First-principles data

## MgMnZnN3 in Cc, spins ferromagnetic
optB88-vdW results
DOS within ~0.4 eV of E_F: 0.247 states/eV per atom
spin polarisation near the Fermi level: 1.61 %
maximum local spin moment: 1.662 μB

## Au3SbBi2 in P3m1
PW91+SOC results
theoretical band gap: 0.00 eV

## Mn3FeGe4 in R3
MACE-MPA-0 (machine-learned potential) results
remark: without LO-TO splitting
maximum zone-center phonon frequency (no LO-TO splitting): 249 1/cm

## Mg2GaVP4 in I-4, biaxially strained by -1% in the (100) plane
PET-OMAD-S (machine-learned potential) results
remark: without LO-TO splitting
maximum zone-center phonon frequency (no LO-TO splitting): 424 1/cm

## HgZnSe2 in P3m1
LDA results
mean atomic volume: 24.8 A^3/atom

## Zr4SiO10 in R-3m
PBEsol results
formation energy from the elements: -3.10 eV/atom

## W4Se7Te in Cm, -1.2% biaxial strain in the (100) plane
PBE+D3(BJ) results
mean atomic volume: 20.1 A^3/atom

## orthorhombic MgGeN2
vdW-DF-cx results
mean atomic volume: 12.2 A^3/atom

## InB5N3P3 in Amm2
r²SCAN+D3(BJ) results
DOS within ~0.4 eV of E_F: 0.277 states/eV per atom

## BaPd2CTe in P4mm
rSCAN results
theoretical band gap: 0.00 eV

## SnSiO4 in C2
PBE+D3(BJ) results
electron band mass: 0.66 m0

## EuGa4 in I4/mmm
LDA (VWN) results
maximum local spin moment: 6.741 μB